Computed values

The (110) surface plane of V5CoPt4 [P4/mmm] (7.5-Å-thick slab) was studied in PBEsol, where its work function equals 4.85 eV.
Within HSE06, the (010) surface plane of Ag4CuIn [Amm2] (7.4-Å-thick slab) (remark: doubtful) is found to have a work function of 4.01 eV.